First-principles data

cadmium orthostannate (Cd$_{2}$SnO$_{4}$), (010)-oriented film, ~10 Å thick, outermost Cd replaced by Mg | PBEsol (remark: doubtful) | ionization energy 6.50 eV